Crystal & Space group & Functional & Enthalpy of formation [eV atom⁻¹] \\
\hline
trigonal Al$_{2}$GaSb$_{3}$ & P3m1 & DFT-r2SCAN & -0.25 \\